Simulation summary

Crystal  Space group  Functional  L* value  a* value  CIE b*  CIELAB chroma C*
Sr3Ni2Ga3  Cmcm  r²SCAN  79  0.00  7  7
Ti4InSiN2  P-6m2  r²SCAN  78  -2  5  5
intermetallic LaAuSn₂  #71  r²SCAN  78  1  -2  2
intermetallic Pd₅Cu₇  #12  r²SCAN  83  1  5  5
intermetallic Zr₂Co₂Au  #127  r²SCAN  79  -1  1  2
PaH₂Te  #59  r²SCAN  69  -1  -5  5
dysprosium titanium germanide DyTiGe  #129  r²SCAN  74  2  -4  5
intermetallic CaLa₅Au₆  #71  r²SCAN  84  -8  20  21
calcium tin phosphide Ca₂SnP  #63  r2SCAN+rVV10  72  -3  -2  4
intermetallic ZrNiIr₂  #123  r²SCAN  79  1  -6  6
intermetallic Y₅ZrRu₆  #71  r²SCAN  72  3  9  10
yttrium iridium silicide Y₂Ir₁₂Si₇  #147  r²SCAN  78  0.00  3  3
intermetallic Na₃AuIn₂  #227  r²SCAN  80  6  4  7
intermetallic Zr₃Ir₂Zn  #123  r²SCAN  79  1  12  12
YPtAl6  P4/mmm  r²SCAN  80  1  0.00  1
calcium copper antimonide CaCu₆Sb₄  #174  r²SCAN  79  2  3  3
YMo3B7  Pnma  r²SCAN  77  1  1  2
intermetallic MgCu₅In₇  #44  r²SCAN  91  0.00  1  1
yttrium ruthenium gallium silicide Y₃RuGa₃Si₂  #189  r²SCAN  74  4  -7  8
Ti₅As₃N  #193  r²SCAN  75  2  0.00  2
scandium telluride ScTe₂  #71  r2SCAN+rVV10  67  1  -6  6
FeIr5Al4  P4/mmm  r²SCAN  73  2  -1  2
scandium gold germanide ScAuGe  #187  r²SCAN  77  0.00  0.00  0.00
HfTi4Sn  P6/mmm  r²SCAN  80  -3  2  4